{"formula": "sapphire (Al2O3)", "case": "Si-for-Al substitution neighboring a H interstitial defect, μ_tot(q = -1) = 1 μB, μ_tot(q = -2) = 0 μB, q = -1 in a metastable atomic configuration", "xc": "DD-r2SCAN", "remark": "it has rearranged away from the named sites; such values missed their lab check", "vertical optical emission energy, conduction band to defect, charge -1 before capture [eV]": 0.13, "vertical defect-to-conduction-band transition energy, initial charge -2 [eV]": 4.73, "vertical emission energy for recombination of a valence band hole with the defect in charge state -2 [eV]": 5.42, "Franck-Condon photoionization energy for hole release from charge -1 [eV]": 10.02}
{"formula": "m-HfO2", "case": "C-for-O substitution neighboring a La-for-Hf substitution, oxygen site having 3 hafnium neighbours, mean distance 2.08 Å, excess of spin-up over spin-down worth 2 μB at charge +1 and 1 μB at charge 0, charge 0 relaxed to a metastable form", "xc": "DD-r2SCAN", "remark": "it has rearranged away from the named sites; one charge is never the lowest (negative U); such values missed their lab check", "vertical optical emission energy, conduction band to defect, charge +1 before capture [eV]": 1.90, "vertical defect-to-conduction-band transition energy, initial charge 0 [eV]": 4.30}
{"formula": "monoclinic ZrO2", "case": "Nb-for-Zr substitution, M_tot = 0 μ_B at q = +1, M_tot = 1 μ_B at q = 0", "xc": "r²SCAN", "remark": "the host also self-traps holes; such energies were too low in their lab check", "vertical emission energy for recombination of a valence band hole with the defect in charge state 0 [eV]": 2.42, "Franck-Condon photoionization energy for hole release from charge +1 [eV]": 3.97}
{"formula": "wurtzite AlN", "sg": "P63mc", "case": "Zn on Al's site next to a vacancy of N, net spin 1 μB at charge +1 and 0 μB at charge 0", "xc": "HISS", "remark": "such values missed their lab check", "vertical optical emission energy, conduction band to defect, charge +1 before capture [eV]": 3.33, "vertical defect-to-conduction-band transition energy, initial charge 0 [eV]": 5.76, "vertical emission energy for recombination of a valence band hole with the defect in charge state 0 [eV]": 0.86, "Franck-Condon photoionization energy for hole release from charge +1 [eV]": 3.29}
{"formula": "anatase TiO2", "sg": "I41/amd", "case": "Y on Ti's site, net spin 2 μB at charge +1 and 1 μB at charge 0", "xc": "DD-r2SCAN", "remark": "the same atoms are lower as another defect; such values missed their lab check", "vertical optical emission energy, conduction band to defect, charge +1 before capture [eV]": 1.31}